We ran PBEsol on the (101) surface of Sc4RuZn (P4/mmm) (12.4 Å film) and found that its work function is 3.04 eV.